First-principles data

* amorphous InGaZnO_x (In/Ga/Zn molar ratio 3/1/1), O atom (neighbours Ga at 1.85 Å (which has 4 O), In at 2.07 Å (6 O), In at 2.14 Å (6 O)), non-defective cell, melt-quench realization 5, spectrum broadened by 1 eV, photon energies calibrated using the experimental ZnO peak: r²SCAN with a full core hole (remark: such values missed their lab check; a learned potential made the glass) onset energy of the oxygen K-edge NEXAFS spectrum at the 0.25 Mb level 531.96 eV, centre of gravity of the oxygen K-edge X-ray absorption spectrum over 528–548 eV 538.33 eV, energy of the 1st of 2 peaks in the oxygen K-edge X-ray absorption spectrum 534.7 eV, energy of the 2nd of 2 peaks in the O K-edge XANES 538.5 eV
* Hf$_{0.75}$Zr$_{0.25}$O$_2$:Ga (Pca2₁, 6.25% cation-site substitution, 1.56% of O sites vacant for charge balance), stress-free cell, one SQS of composition Hf$_{23}$Zr$_7$Ga$_2$O$_{63}$, uniform +P to -P reversal, polar ↔ spacer layers: r²SCAN+rVV10 mean anion displacement relative to the cations 0.495 Å, mean effective charge of an anion over its switching displacement -1.95 e
* H$_2$* on bixbyite Y$_2$O$_3$(111) fluorinated with 3.1 bridging F per nm², molecularly adsorbed at 0.52 per nm²: RPBE-D3//r²SCAN+rVV10 (remark: not checked against measurements) adsorption energy E$_{ads}$ (negative = exothermic) -0.15 eV
* alpha-Al$_2$O$_3$, (Ca$_{Al}$ + Hf$_{Al}$) complex, charge +2, spin 1, about C1 symmetry, nucleus: Al with 6 O at 1.79 to 2.16 Å, 5.86 Å from the atom with the most spin: r²SCAN on HSE06 geometries ²⁷Al quadrupolar coupling constant -6.95 MHz, Voronoi atomic spin population ρ -0.005 electrons
* dissociation of adsorbed SiH$_3$CH$_3$ into adsorbed CH$_3$ and SiH$_3$ on the Si-terminated (112) surface of tetragonal MoSi$_2$ carrying 9.7 CO per nm², supercell area of 1.24 nm²: harmonic transition-state theory on optB88-vdW//rev-vdW-DF2 (remark: the same calculation in rev-vdW-DF2 missed its lab check on clean surfaces' barriers; the layer has a lower arrangement that the search missed; the barrier may be too high, as the path starts above the reactants' lowest state; the surface itself rearranges; counts from the reactant's rearranged layer; the top may be too high, as its layer is in a higher form than the reactant's; may include a further rebuilding of the surface; only an estimate, as no saddle converged) log10 γ (reaction probability per gas-phase collision with the surface, no blocking by the layer, 300 °C) -20.5
* (2×1)-reconstructed Si(100) surface with each dimer atom capped by a single H, band of the bend of CH bonded to two C (mixed with the C-C stretch of CH bonded to two C; the highest in wavenumber of 9 such; one mode per cell) at the reacting site after the step Si-H* + SiPh(OMe)3 → Si-SiPh(OMe)2* + MeOH, 1.2 nm² surface cell: DFT (PBEsol) (remark: the product may have lower forms) harmonic vibrational frequency 1462 cm⁻¹
* the gas-phase abstraction Ir(EtCp)(CO)2 + OH → Ir(cyclo[C(CHCH3)CHCHCHCH])(CO)2 + H2O: PBE0-D3(BJ)//ωB97X-D3(BJ) (remark: the same calculation in ωB97M-V missed its lab check on transition metals' reaction enthalpies) ΔH$_{rxn}$ at 298 K -124.7 kJ/mol
* Pbcn-phase Hf$_{0.5}$Zr$_{0.5}$O$_2$ with Zn and W substituting 6.25% and 6.25% of the cations, respectively, σ = 0, single SQS configuration, Hf$_{14}$Zr$_{14}$Zn$_2$W$_2$O$_{64}$: r2SCAN meta-GGA (remark: not checked against measurements) ΔE relative to the polar Pca2_1 phase 18.3 meV per formula unit